In5GaSb6 [P3m1, No. 156] by r2SCAN meta-GGA -> E_form -0.21 eV/atom